According to TASK, a V_O defect in the vicinity of the interface between a-Al2O3 and the (001) surface of SnO (site in the amorphous Al2O3 film, 2.6 Å off interface 2, CN = 3 (Al)) (remark: one site in one model; one charge is only metastable; the same calculation in HSE06 missed its lab check) has a transition level above valence band of SnO (+1/0) of -0.38 eV.
At the rev-vdW-DF2 level, CH3CH(CH3)O/C54-TiSi2(131) (Si/Ti-terminated, axis convention a < b < c) shows a net Bader charge on the adsorbate of -0.52 e, a work function change on adsorption (one adsorbate per 1.11 nm²) of -0.24 eV and a highest harmonic wavenumber of the adsorbate of 3020 cm-1.
At the r²SCAN on r²SCAN+rVV10 geometries level, a C atom (in C7H13N2Ti; bonded to 3 H and N; one of 2 alike) of the adsorbed product of the step N-Ti(C5H5)(NMe2)2* + NH3 → N-Ti(C5H5)(NH2)(NMe2)* + HNMe2 (earlier: TiCp(NMe2)3 binds at N-H and loses NMe2 as HNMe2) on TiN(111), with a full layer of NH in the places of the next N (coverage 1.08 per nm²) (remark: an idealized termination; the product may have lower forms) shows a Bader charge of C (ground state) of 0.36 e and a range of the initial-state C 1s shifts over the like atoms (highest less lowest) of 0.11 eV.
According to rev-vdW-DF2, a cluster of 3 Pt atoms on Si(111) with each top Si atom bonded to one CH3 (lowest-energy geometry found, no chemical reaction with the support) (remark: the same calculation in r2SCAN+rVV10 missed its lab check; may include a change of the surface itself; includes the cost of undoing the adatoms' reaction with the surface; includes a change of depth between the clusters; includes a reaction with the surface; rests on an intact structure that is metastable against reacting with the surface) has an energy to detach one atom as an isolated adatom of 0.96 eV.
According to TASK on r²SCAN geometries, cubic ZnS (F-43m) with Cl on 6.25% of the S sites (1.6×10²¹ cm⁻³) (periodic array of neutral dopants, at the undoped r2SCAN lattice, no spin-orbit coupling) (remark: not checked against measurements; the sampled k-points may miss some valleys) has a Fermi level above the conduction band edge (undoped host with as many electrons in jellium) of 0.990 eV.
According to rev-vdW-DF2, Mo((CH3)3CN)2(N(CH3)2)2 adsorbed on Mo(110) precovered with 9.1 CO per nm² (1.75 nm² cell) has a shortest bond from adsorbate H to surface Mo of 2.02 Å, a shortest bond from adsorbate N to surface Mo of 2.26 Å, a shortest bond from adsorbate C to surface Mo of 2.66 Å, a C-C bond length within the adsorbate of 1.54 Å, a longest Mo-N bond length within the adsorbate of 2.54 Å and a longest C-N bond length within the adsorbate of 1.46 Å.
At the r²SCAN+rVV10 level, zinc blende AlN with Li on 8.33% of the cation sites and P on 8.33% of the cation sites (stress-free, one quasi-random Al40Li4P4N48 cell) shows a mean Bader charge of Al of 2.49 e, a mean Bader charge of P of 3.43 e, a mean Bader charge of Li of 0.87 e and a mean Bader charge of N of -2.44 e.
At the rev-vdW-DF2 level, the reaction CH2CHC* → CHCHC* + H* on Si/Ti-terminated Ti5Si3(0001) (remark: this method missed its lab check; the program warned about an electronic state) shows an activation barrier from the adsorbed reactant of 0.74 eV.